Computed values

In experiments on NpAs (Fm-3m), the ordered moment is 2.5 μB (for Np, 4.2 K). mBEEF predicts that B2 neptunium arsenide has a density of electronic states g(E) within roughly 0.2 eV on either side of the Fermi level of 2.245 states/eV per atom, an average electron speed at the Fermi level of 1.111 10⁵ m/s, a spin polarization around the Fermi energy of 98.54 % and a maximum atom-resolved spin moment of 3.980 μB. r²SCAN+rVV10 predicts that trigonal Hf2NbSe3Te3 (P3m1) (-2% biaxial strain in the (0001) plane) has a density of electronic states g(E) within roughly 0.2 eV on either side of the Fermi level of 0.404 states/eV per atom, a strain energy of 9.018 meV per atom and a direction-averaged in-plane stress σ_ip (positive for tension) of -2.770 GPa. BLYP predicts that Ta5Cu (P4/mmm) has a density of electronic states g(E) within roughly 0.2 eV on either side of the Fermi level of 1.069 states/eV per atom. vdW-DF3-opt1 gives tetragonal LaAu2GeSb (P4/nmm) (on the lattice of LaPd2GeSb) a density of electronic states g(E) within roughly 0.2 eV on either side of the Fermi level of 0.282 states/eV per atom. DFT (r2SCAN) gives cubic perovskite lanthanum titanium trioxide (at 16 GPa) a density of electronic states g(E) within roughly 0.2 eV on either side of the Fermi level of 0.370 states/eV per atom. vdW-DF2 predicts that trigonal Co2AlSi2 (P-3m1) (+1.12% shear strain between [1-100] and [11-20]) has a density of electronic states g(E) within roughly 0.2 eV on either side of the Fermi level of 0.292 states/eV per atom. rev-vdW-DF2 predicts that tetragonal Hf3Ge2 (P4/mbm) (+4.5% shear strain between [001] and [110]) has a density of electronic states g(E) within roughly 0.2 eV on either side of the Fermi level of 0.707 states/eV per atom. DFT (LDA) predicts that tetragonal InGa2Se4 (P-42m) (+2.4% biaxial strain in the (100) plane) has a density of electronic states g(E) within roughly 0.2 eV on either side of the Fermi level of 0.362 states/eV per atom, a strain energy of 1.743 meV per atom and a direction-averaged in-plane stress σ_ip (positive for tension) of 0.349 GPa. OFR2 gives rhombohedral FeCl2F6 (R-3) (remark: doubtful: the average over energy may be far from the value at the Fermi level itself, and can even change the other way) a density of electronic states g(E) within roughly 0.2 eV on either side of the Fermi level of 0.578 states/eV per atom. LDA (VWN) predicts that orthorhombic La6GeBi2 (Amm2) has a density of electronic states g(E) within roughly 0.2 eV on either side of the Fermi level of 1.151 states/eV per atom. DFT (PBEsol) gives tetragonal CoPtNi2Ge2 (P4mm) a density of electronic states g(E) within roughly 0.2 eV on either side of the Fermi level of 0.711 states/eV per atom. PBEsol+SOC predicts that tetragonal Mn2NiMg3 (P4/mmm) (on the lattice of Mn2NiAl3) has a density of electronic states g(E) within roughly 0.2 eV on either side of the Fermi level of 0.580 states/eV per atom, a maximum atom-resolved spin moment of 2.649 μB and a max. abs. orbital moment on a single atom of 0.022 μB.